compound  space group  method  remark  result
Cu3Pt2Ta2O12  Pn-3, #201  r2SCAN+U  -  bulk modulus 241 GPa
ZnIn3S4  P3m1  RPBE  on (0001)  potential of zero charge in RPBE 0.52 V; double layer's capacitance in RPBE 8.1 μF/cm²